[r²SCAN] Cu3Zn3In (space group #129): heat of formation = -0.1 eV per atom
[PBEsol] Fe3PdSb4 (space group #194) (remark: the magnetic order is undecided): net spin moment = 0.0 μB per atom
[r²SCAN] Sr2AlIrS5 (space group P21/c): volume per atom = 24 Å^3/atom
[r²SCAN] VPd5 (space group P4/mmm): shear modulus = 67 GPa, E-modulus = 179 GPa
[HSE06] Cu3AsO4 (space group #121): theoretical band gap = 0.4 eV
[r²SCAN] Ti2VAl (space group #225): net spin moment = 0.4 μB per atom
[r²SCAN] CaCuNiTe3 (space group #1): volumetric mass density = 6.16 g/cm^3, formation energy with respect to competing phases = 108 meV atom⁻¹, crystal binding energy relative to isolated atoms = 3.55 eV per atom, D(EF) = 0.30 per eV per atom
[r²SCAN] Na4Mn2Sc3RhO10 (space group P3m1): highest magnetic moment on any atom = 3.80 Bohr magnetons, μ0M = 0.00 T, energy gain of the FM state over the most stable alternative spin configuration = -295 meV per magnetic atom
[HSE06] Pb2TiO4 (space group #129): theoretical band gap = 0.0 eV
[r²SCAN] LiMg8Zn4Ta7N20 (space group P1): shear modulus = 51 GPa, E-modulus = 134 GPa
[r2SCAN+U] Ba4FeNbO8 (space group P21/c), (100) surface: surface energy per unit area = 0.6 J m-2
[PBEsol+DMFT at 600 K with a fixed double counting, paramagnetic] Ni4Pd5Cu (space group P4/mmm), double counting: fixed, bands: pbesol, kelvin: 600: paramagnetic DMFT band gap = 0.0 eV, mass enhancement m*/m from DFT+DMFT = 1.94, Sommerfeld coefficient γ per formula unit from DMFT = 113.2 mJ/(mol K²), largest long-lived local moment along one axis in paramagnetic DMFT = 0.45 Bohr magnetons, largest DMFT instantaneous local moment m_inst along the spin quantisation axis = 1.06 Bohr magnetons
[PBEsol] NiNbN2 (space group #166): highest magnetic moment on any atom = 0.70 Bohr magnetons, μ0M = 0.22 T, absolute DOS spin polarization at EF = 72 %, energy gain of the FM state over the most stable alternative spin configuration = 7 meV per magnetic atom
[r2SCAN+U] MnRhZrO5 (space group #2): theoretical band gap = 0.0 eV
[r²SCAN] MnInAl2 (space group #129) (remark: the magnetic order is undecided): highest magnetic moment on any atom = 3.18 Bohr magnetons, μ0M = 0.05 T, absolute DOS spin polarization at EF = 2 %, energy gain of the FM state over the most stable alternative spin configuration = -40 meV per magnetic atom
[r²SCAN] CdTi2S4 (space group #227): net spin moment = 0.3 μB per atom